Simulation summary

r2SCAN gives KMgVO4 (potassium magnesium vanadate) (space group P63) a formation energy per atom of -2.7 eV atom⁻¹.